Computed values

Compound, Case, Functional, Total spin population on the Ru atoms [electrons], Total spin population on the Si atoms [electrons]
diamond cubic Si, "point defect Ruᵢ, net charge 0, total spin 1, approximate point group Td", hybrid DFT (HSE06), 1.14, 0.86